{"compound": "NiIn3AuAg", "space_group": "I4/mmm", "method": "PET-OMat-S (machine-learned potential)", "remark": "doubtful: the cell and its end members may not have kept one structure", "enthalpy of mixing ΔH_mix from the P4/mmm end members NiAu4Ag and NiIn4Ag [meV atom⁻¹]": -30.05}